DFT-r2SCAN run on low-density a-InGaZnO4 (ρ = 5.53 g/cm³), Zn atom (bonded to 5 O; 3.57 Å from the defect) at an O vacancy holding one H (charge -1; as H on metal; the missing O was bonded to 2 In and 1 Zn; nearest metals In at 2.0 Å, In at 2.1 Å, Zn at 2.7 Å, Zn at 3.5 Å and In at 3.6 Å) (remark: such values missed their lab check; a learned potential made the glass; it may ionize in a larger cell; metals trap two of the electrons, and in HSE06 such forms are almost never as stable as charge +1) finished: ⁶⁷Zn quadrupolar coupling constant C_Q = -17.5 MHz, electric-field-gradient (EFG) asymmetry η = 0.37